Task: estimate the r2SCAN+rVV10 result for IrK3Br6 in P21/c, No. 14.
Answer: mean Bader charge on potassium atoms 0.84 e, mean Bader charge on iridium atoms 0.74 e and mean Bader charge on bromine atoms -0.55 e

Q: What does DFT (r2SCAN) give for GeSi7 in P-43m, No. 215?
A: The mean Bader charge on germanium atoms is -0.40 e and the mean Bader charge on silicon atoms is 0.06 e.